Simulation summary

As measured, unstrained SrRuO3 (orthorhombic perovskite, Pnma) has a saturation moment per atom of 0.28 μB. According to DFT-PBEsol, tetragonal perovskite SRO in I4/mcm (biaxially strained by +0.8% in the (001) plane) has a net moment of 0.32 μB per atom. According to DFT (r2SCAN), Co8MoNb2Ti in P-4m2 (biaxially strained by -2% in the (100) plane) (remark: doubtful) has a net moment of 1.05 μB per atom. At the PW91 level, Al2Pt3Co3 in Fmmm shows a net moment of 0.58 μB per atom. According to DFT (LDA), h-boron nitride in P63/mmc (uniaxial strain ∥ [1-100]: -3%) has an energy relative to the unstrained cell of 22.40 meV/atom and a uniaxial stress, positive in tension of -27.31 GPa. According to HSE06@PBE, GeSi5 in Imm2 has a calculated smallest direct gap of 1.649 eV. According to DFT (r2SCAN), HgMn2Ge in Pmmm has a net moment of 1.79 μB per atom. According to DFT-PBE, Al8Zn4Y in I4/mmm has a calculated band gap of 0.00 eV. According to DFT (LDA), a free-standing 2D crystal of hafnium diselenide (lattice parameters set to HfS2 values) has a work function of 5.34 eV. According to DFT-PBEsol, AuCo2BiO4 in C2/m (-2% biaxial strain in the (001) plane) has a longest distance from Bi to its first shell of neighbours of 2.301 Å and a strain normal to the (001) plane of 1.664 %. According to DFT (r2SCAN), TaSiCSn in Pmm2 (P = 7.5 GPa) has a density of states within about 0.2 eV of the Fermi level of 0.486 states/eV per atom and a mean Fermi velocity of 4.224 10⁵ m/s. According to MACE-MPA-0 (machine-learned potential), Co4MgGe in P-6m2 has a volume of 12.1 Å³ per atom. At the vdW-DF level, GePb2C2 in R3m shows an energy of formation of 1.09 eV per atom. According to PBE0@PBE, BaSb2O6 in P-31m has a calculated smallest direct gap of 5.510 eV. According to AM05, SnNiCoSi in P4mm has a mean Fermi velocity of 3.296 10⁵ m/s. According to DFT-PBEsol, magnesium germanium nitride in P3m1 (applied [1-100]–[0001] shear of +2.25%) has a mean distance to the nearest neighbour of 1.874 Å, a shortest distance from Mg to its first shell of neighbours of 1.984 Å and a longest distance from Mg to its first shell of neighbours of 2.148 Å. According to DFT-PBE, Ta2LuLaO8 in C2 (biaxially strained by -2.4% in the (100) plane) has a mean electron mass of 1.32 electron masses.